First-principles data

With r²SCAN, we obtain for a Ga atom (bonded to 5 O; 3.84 Å from the defect) at interstitial H (charge -1; as H on metal; nearest metals Ga at 1.6 Å, Ga at 1.9 Å, Ga at 2.6 Å, Ga at 2.9 Å and Ga at 3.0 Å) in In-Ga-O in the amorphous phase (In:Ga at. ratio 1:5) (remark: not checked against measurements; a learned potential made the glass; usually not the lowest form at this charge; without the cell's charged background, about 0.2 eV higher per unit of positive charge; with the core hole its sign may differ) an initial-state Ga 1s binding-energy shift (relative to its element's mean in the defect-free film) of 0.13 eV and an initial-state Ga 1s binding-energy shift (relative to the same atom without the defect) of -0.04 eV.
With r²SCAN, we obtain for a Ga atom (bonded to 4 O; 3.51 Å from the defect) at interstitial H (charge -1; as H on metal; nearest metals Zn at 1.6 Å, Zn at 1.8 Å, Ga at 3.1 Å, Ga at 3.1 Å and Zn at 3.3 Å) in Ga-Zn-O in the amorphous phase (Ga:Zn at. ratio 1:1) (remark: not checked against measurements; a learned potential made the glass; usually not the lowest form at this charge; without the cell's charged background, about 0.2 eV higher per unit of positive charge; with the core hole its sign may differ) an initial-state Ga 1s binding-energy shift (relative to its element's mean in the defect-free film) of -0.20 eV and an initial-state Ga 1s binding-energy shift (relative to the same atom without the defect) of 0.08 eV.